First-principles data

* β-Si₃N₄ (101̄0) with surface densities of 4.5 nm⁻² for NH₂ and 4.5 nm⁻² for NH, surface Si atom (bonded to 4 N; 2.9 Å below the surface's top heavy atom; one of 6 alike): r²SCAN+rVV10 shortest bond length Si-N 1.72 Å, longest bond length Si-N 1.74 Å
* diamond cubic Si, complex formed by a substitutional carbon dopant and an interstitial nitrogen atom, charge 0, C1 symmetry, local vibrational mode: the 3rd highest of 5, mainly a stretch of Si-C: RPBE at r²SCAN's lattice harmonic wavenumber (64-site cell, one k-point) 658 cm-1
* SiO₂ (amorphous, Si-CH₃ coverage 4.1 nm⁻²), etch step (*O)3Si(CH3) + HF(g) → (*O)3SiF + CH4(g) (HF replacing CH3), at the Si that starts bonded to O at 1.61, O at 1.64, O at 1.66 and C at 1.84 Å, whose 1.84 Å bond breaks, 1.45 nm² cell: r²SCAN+rVV10 (remark: may include the release of crowding strain; one patch of a glass that a learned potential made; one site of one small amorphous model) highest occupied level of the slab (after the step, with any gaseous product gone, relative to vacuum) -7.38 eV, lowest unoccupied level of the slab (after the step, with any gaseous product gone, relative to vacuum) -1.38 eV, change in the cell's outward dipole (after the step, with any gaseous product gone, from the surface before the step) -0.23 e Å
* wurtzite ZnO doped with 25% Ca on the cation sites, (0001) film at 0% biaxial strain, one quasi-random Zn36Ca12O48 cell, single domain: r²SCAN+rVV10 (remark: not checked against measurements) piezoelectric constant e33 1.82 C/m², piezoelectric constant e31 -0.64 C/m², piezoelectric constant e15 -0.45 C/m², piezoelectric constant e31,f of a clamped film -2.01 C/m²
* AuCd-type PtMo: r²SCAN + Boltzmann transport (remark: this method missed its lab check) phonon-limited resistivity at 673 K (along a) 37.1 μΩ cm, phonon-limited resistivity at 673 K (along b) 32.1 μΩ cm, phonon-limited resistivity at 673 K (along c) 69.3 μΩ cm, phonon-limited resistivity at 673 K (averaged over directions) 41.3 μΩ cm
* a-Ta₂O₅ (4.7 OH/nm²), tricarbonyl(cycloheptatriene)molybdenum adsorbed, 1.27 nm² cell: optB88-vdW//r²SCAN+rVV10 (remark: not checked against measurements; one patch of a glass that a learned potential made; the slab has a lower form) molecular adsorption energy (negative if bound) -1.55 eV
* Si(001) surface with a 2×1 surface unit cell and Cl termination, neutral N atom on Si's site, 2.36 nm² cell: HSE06-D3(BJ)//r²SCAN+rVV10 (remark: r2SCAN+rVV10 missed its lab check; includes a rearrangement of the surface) segregation energy from the ninth atomic layer to the third atomic layer (between the dimer rows) (negative if favourable) 0.25 eV, segregation energy from the ninth atomic layer to the third atomic layer (under a dimer row) (negative if favourable) -0.49 eV, segregation energy from the ninth atomic layer to the fourth atomic layer (between the dimer rows) (negative if favourable) 0.20 eV, segregation energy from the ninth atomic layer to the fourth atomic layer (under a dimer row) (negative if favourable) -0.31 eV, segregation energy from the ninth atomic layer to the sixth atomic layer (negative if favourable) 0.00 eV
* 4H-SiC in P6₃mc, #186, copper dopant on a silicon site, 4H polytype, charge 0, spin 3/2, on the hexagonal site of Si, about C3v symmetry, nucleus: Si with 4 C at 1.86 to 1.90 Å, 3.1 Å from the atom with the most spin, mean of 3 alike: r²SCAN on HSE06 geometries (remark: the isotropic part lacks core polarization) isotropic ²⁹Si hyperfine coupling a 3.90 MHz, axial ²⁹Si hyperfine coupling b (A∥ = a + 2b) -0.58 MHz
* reactant complex of the gas-phase ligand exchange SiH3N(CH3)2 + Al(CH3)3 → SiH2(CH3)(N(CH3)2) + AlH(CH3)2, singlet: ωB97M-V//ωB97X-D3(BJ) (remark: not checked against measurements) enthalpy at 298 K relative to the separated reactants -95.3 kJ/mol
* the gas-phase dissociative electron attachment e⁻ + ZrCl3(OSiH3) → ZrCl3 + SiH3O⁻: r²SCAN-D4//ωB97X-D3(BJ) (remark: not checked against measurements) thermochemical threshold energy at 0 K 2.45 eV
* clean Mo(110) surface, surface Mo atom (bonded to 10 Mo, and to Cl of the adsorbate; level with the adsorbate-free surface's top heavy atom; one of 3 alike) beside reacted SiMe3Cl (split into C3H9Si (on Mo) and Cl (on Mo)), coverage 0.89 per nm²: RPBE ΔSCF on r²SCAN+rVV10 geometries (remark: its lab check passed, but had no case like this; other products may be lower) core-level Mo 3d5/2 binding energy (from the Fermi level, calibrated to one measured line) 227.72 eV, core-level Mo 3d5/2 binding-energy shift (relative to the substrate's own line) -0.18 eV
* gaseous MoEtCl⁻, sextet, rearranged, anion of: chloro(ethyl)molybdenum: ωB97X-D3(BJ) zero-point energy 1.721 eV
* amorphous InGaZnO4, Ga atom (neighbours O at 1.80, 1.87, 1.87 and 1.89 Å; nearest metal Ga at 3.12 Å; 3.16 Å from the defect) at interstitial H (charge 0; as H on metal; nearest metals Zn at 1.9 Å, In at 2.7 Å, Ga at 2.9 Å, Ga at 3.2 Å and In at 3.2 Å): LAK on r²SCAN geometries (remark: a learned potential made the glass; the structure isn't a minimum in HSE06; this form is never the stable one in HSE06) net s spin on the atom (in its PAW sphere) -0.002 electrons, net p spin on the atom (in its PAW sphere) -0.002 electrons, net d spin on the atom (in its PAW sphere) 0.001 electrons
* the reaction CH2CHCH* + O* → CHCHCH* + OH* on Ni(111): rev-vdW-DF2 (remark: not checked against measurements) reaction energy (each species adsorbed separately) 0.09 eV
* CH₃C(CH)(O)C(CH)CH₂* → CH₃C(O)C(CH)CH₂* + CH* on Ru(101̄1): rev-vdW-DF2 (remark: not checked against measurements) reaction energy (each species adsorbed separately) -1.53 eV
* amorphous In-Ga-Zn oxide (In:Ga:Zn = 1:3:6), Ga atom (bonded to 4 O; 3.61 Å from the defect) at an O vacancy holding one H (charge -1; as H on metal; the missing O was bonded to 2 Ga and 2 Zn; nearest metals Ga at 1.8 Å, Ga at 2.2 Å, Zn at 2.4 Å, Zn at 2.6 Å and Zn at 2.9 Å): r2SCAN (remark: such values missed their lab check; a learned potential made the glass; metals trap two of the electrons, and in HSE06 such forms are almost never as stable as charge +1; the sign means little, as η is near 1) quadrupole coupling C_Q of ⁷¹Ga -9.4 MHz, field-gradient asymmetry η 0.97
* cyclo[CH(SiH)CHCHCHCH](ad) → C5H5(ad) + SiH(ad) on MoSi₂(112) (tetragonal, Si-terminated, C5H5 = cyclopentadienyl): optB88-vdW//rev-vdW-DF2 (remark: not checked against measurements; the surface itself rearranges) reaction energy (each species adsorbed separately) 0.27 eV
* the reaction HCN* → CH* + N* on Al/Ir-terminated IrAl(110): rev-vdW-DF2 (remark: this method missed its lab check) activation barrier from the adsorbed reactant 1.39 eV, energy of the transition state relative to the gas-phase reactant 0.14 eV
* Cl/Ge(111) at a coverage of one Cl on every top-layer Ge atom, etch step (*Ge)3GeCl + HF(g) → (*Ge)3GeF + HCl(g) (HF replacing Cl), 1.25 nm² cell: r²SCAN+rVV10 (remark: its k-points omit Γ, so the gap may be too wide) highest occupied level of the slab (before the step, relative to vacuum) -6.27 eV, lowest unoccupied level of the slab (before the step, relative to vacuum) -4.91 eV, highest occupied level of the slab (after the step, with any gaseous product gone, relative to vacuum) -6.36 eV
* Ga/F co-substituted polar orthorhombic ZrO₂, Ga at 3.12% of the cation sublattice and F at 1.56% of the anion sublattice, stress-free, one quasi-random Zr31GaO63F cell, single domain, axis 1 the long one and 3 along the polarization as counted from fluorite: r²SCAN+rVV10 (remark: not checked against measurements) piezoelectric constant d33 -2.6 pm/V, piezoelectric constant d31 -3.5 pm/V, piezoelectric constant d32 -3.1 pm/V, piezoelectric constant d15 -4.1 pm/V, piezoelectric constant d24 9.1 pm/V, piezoelectric constant d33,f of a clamped film (along c) -4.53 pm/V
* Ni2Al3 in P-3m1, (11-21) surface, outer planes as cut: Al/Ni/Al/Al at depths of 0.0/0.3/0.7/1.2 Å, axes: 4.0 × 4.0 × 4.9 Å: r²SCAN+rVV10//rev-vdW-DF2 (remark: not checked against measurements) work function 4.46 eV
* cyclo[CCHCHCHCH] adsorbed on Rh(111) precovered with 9.9 O per nm², 1.01 nm² cell: r²SCAN+rVV10//rev-vdW-DF2 (remark: the same calculation in rev-vdW-DF2 missed its lab check on clean surfaces; the layer rearranges into a higher form than its reference, and a lower one may exist; the search may have missed a lower arrangement of the layer; the slab's lower magnetic state isn't used) formation energy (against CH4(g) and H2(g)) 6.71 eV, change in adsorption energy from the clean surface (positive if weaker) 1.41 eV
* dissociation of adsorbed CH₂NH₂ into adsorbed CH₂NH and H on the Ni/Si-terminated NiSi(111) surface: RPBE//rev-vdW-DF2 activation barrier from the adsorbed reactant 0.79 eV
* NbBr₄ on Si-terminated NbSi₂(101̄2): RPBE//rev-vdW-DF2 (remark: the same calculation in rev-vdW-DF2 missed its lab check on binding energies) harmonic free energy of adsorption at 10 Pa (200 °C) -0.15 eV, harmonic free energy of adsorption at 10 Pa (300 °C) 0.15 eV, harmonic free energy of adsorption at 10 Pa (400 °C) 0.44 eV
* clean (1̄11) face of HfO₂ in the monoclinic phase, Al atom (bonded to 2 C and Cl, and to O of the surface) of intact adsorbed AlMe2Cl, coverage 0.76 per nm²: r²SCAN on r²SCAN+rVV10 geometries Bader charge of Al (ground state) 2.35 e, Bader charge of Al (with the core hole, counting its charge) 2.50 e, adsorbate's gain of Bader electrons with the core hole (which overstates the charge transfer) 0.22
* gas-phase reaction WF3Cl3 → WF3Cl2 + Cl: PBE0-D3(BJ) W-Cl distance to the leaving ligand in the reactant 2.273 Å, total Wiberg-Mayer bond order to the leaving ligand 0.94, relaxed force constant of the bond that breaks 255 N/m, Bader charge on the leaving ligand in the reactant -0.43 e, electronic dissociation energy to unrelaxed fragments 357 kJ/mol
* zinc-blende InAs in F-43m, interstitial Si, charge +2, no free-carrier scattering: PBEsol (partly with r²SCAN force constants) + T-matrix and Boltzmann transport (remark: the same calculation in r2SCAN missed its lab check on dopants that give free carriers; the defect's scattering is probably a little low; the host's gap nearly or wholly closes in this functional) lattice thermal conductivity at 300 K (1e17 defects/cm³) 20.8 W/(m K), lattice thermal conductivity at 300 K (1e18 defects/cm³) 20.6 W/(m K), lattice thermal conductivity at 300 K (1e19 defects/cm³) 19.2 W/(m K), lattice thermal conductivity at 300 K (1e20 defects/cm³) 13.7 W/(m K), lattice thermal conductivity at 300 K (1e21 defects/cm³) 7.19 W/(m K)
* formation of the AlH₂⁺/SiH₃⁻ ion pair in electron collisions with free AlH₂(SiH₃) molecules: ωB97M-V//ωB97X-D3(BJ) (remark: not checked against measurements) thermochemical threshold energy at 0 K 8.53 eV
* Si–O bond cleavage in the silicon cluster model SiH₂(SiH₃)-OH by HF in aqueous solution, 3 further explicit waters, etchant at 1 mol/L, associative path: B3LYP-D4/C-PCM (remark: this method missed its lab check) Gibbs energy rise at 25 °C (between the two points that set ωB97M-V's barrier) 62.0 kJ/mol
* isolated neutral C–Tc diatomic system, lowest electronic state found, head-on collision, by centre-of-mass energy: scalar-relativistic CCSD(T) (remark: not checked against measurements) distance of closest approach (at 1 eV) 1.266 Å, distance of closest approach (at 3 eV) 1.228 Å, distance of closest approach (at 10 eV) 1.135 Å, distance of closest approach (at 30 eV) 0.995 Å, distance of closest approach (at 100 eV) 0.803 Å, distance of closest approach (at 300 eV) 0.606 Å
* Ta in Im3̄m, #229, interstitial carbon atom: r²SCAN + defect scattering theory residual resistivity in the dilute limit 5.18 μΩ cm per at.%
* bare W(110), reaction AlMe2(OiPr) → AlC4H10O* + CH3* (AlMe2(OiPr) = isopropoxodimethylaluminium), 1.13 nm² cell: r²SCAN+rVV10 (remark: not checked against measurements) reaction energy (from the separated reactants to the adsorbed products, with the surface annealed) -3.46 eV